Cl7CoFeHo (space group No. 5) was studied in r2SCAN+U+rVV10, where its density equals 3.92 g/cm^3 and its signed distance to the hull of all other phases (positive above) equals 4 meV/atom.
B2CoLuO6 (space group No. 2) was studied in r2SCAN+U, where its density equals 6.72 g/cm^3.
FOV (space group No. 4) was studied in r2SCAN+U, where its density equals 4.43 g/cm^3 and its signed distance to the hull of all other phases (positive above) equals 77 meV/atom. In the lab, FOV (rutile, P42/mnm) shows a density of 4.46 g/cm³ (directly observed density).
Within r2SCAN+U, AlVO(BO3) (space group Pnma) is found to have a density of 3.93 g/cm^3 and a signed distance to the hull of all other phases (positive above) of 36 meV/atom.